First-principles data

Crystal  Case  Method  Remark  Hole effective mass mh* harmonically averaged over directions [mₑ]
Zr2La2O7 pyrochlore  uniaxial strain ε = +1.5% along [001]  RPBE  doubtful  0.819
cubic perovskite TiPbO3  -  PBE  -  0.443